DFT results

trigonal barium osmium ruthenium oxide BaOsRuO₆ (P312) | HSE06 hybrid DFT (remark: doubtful) | magnetic moment: 0.00 μ_B/atom
L12 Mn3Ge (Pm-3m), +1% biaxial strain in the (001) plane | LAK | magnetic moment: 2.94 μ_B/atom; vs experiment: unstrained Mn3Ge (D0_22, I4/mmm): saturation moment per atom = 0.23 μB (298 K, composition Mn3.4Ge)
AuNiIn (F-43m), on the lattice of AuAgIn | BEEF-vdW | magnetic moment: 0.00 μ_B/atom
tetragonal VAu intermetallic (P4/nmm), under 16 GPa pressure | r2SCAN meta-GGA | magnetic moment: 0.42 μ_B/atom
orthorhombic tantalum niobium titanium sulfide Ta₂NbTiS₈ (Pmm2) | r2SCAN+D3(BJ) | magnetic moment: 0.22 μ_B/atom
monoclinic Ni₂CuAg₅ intermetallic (P2/m) | r2SCAN meta-GGA | magnetic moment: 0.12 μ_B/atom
SbCrO3 (R3c) | HISS (remark: doubtful) | magnetic moment: 0.00 μ_B/atom
orthorhombic MgRuAl intermetallic (Pmmm) | optB86b-vdW | magnetic moment: 0.07 μ_B/atom
orthorhombic TaWCo₄ intermetallic (Cmmm), using the TaWMo₄ cell parameters | HSE06 hybrid DFT | magnetic moment: 1.23 μ_B/atom
cubic NbCoNiAl intermetallic (F4̄3m), uniaxial strain ε = +1% along [111] | r2SCAN meta-GGA | magnetic moment: 0.41 μ_B/atom
rhombohedral barium osmium bismuth oxide Ba₂OsBiO₆ (R3̄), uniaxial strain ε = +0.75% along [11̄00] | DFT-LDA (remark: not the ground state) | magnetic moment: 0.30 μ_B/atom
rhombohedral strontium iron silver oxide Sr₂FeAgO₆ (R3̄) | HSE06 hybrid DFT | magnetic moment: 0.42 μ_B/atom